DFT results

| crystal | system | theory | remark | result |
|---|---|---|---|---|
| acac adsorbed on Ru(10-15) | acac: acetylacetonate | rev-vdW-DF2 | this method missed its lab check | formation energy relative to CH4(g), H2O(g) and H2(g) 2.91 eV |
| AlCl2 adsorbate on Mo(110) | - | rev-vdW-DF2 | this method missed its lab check; some starts fell apart, so it may be short-lived | E_form (ref. Al(s), HCl(g), H2(g)) -3.80 eV |
| single F-for-O substitution in a low-density model of amorphous InGaZnO4 at 5.24 g/cm³ | at an O site originally bonded to Zn at 1.99 Å, Zn at 2.00 Å, In at 2.05 Å, In at 2.16 Å, Fermi level at the conduction band minimum, against ½F2 and ½O2 | r²SCAN | a learned potential made the glass; not checked against measurements; one site in one model; in a larger cell the conduction band may take its electrons; the ion has left its site, so it's more like an interstitial near a neutral vacancy | E^f (q = -1) 0.15 eV |
| cyclo[CH(O)CHCHCHCH]* on Rh(211) | - | optB88-vdW//rev-vdW-DF2 | the same calculation in rev-vdW-DF2 missed its lab check | formation energy relative to H2O(g), CH4(g) and H2(g) 4.47 eV |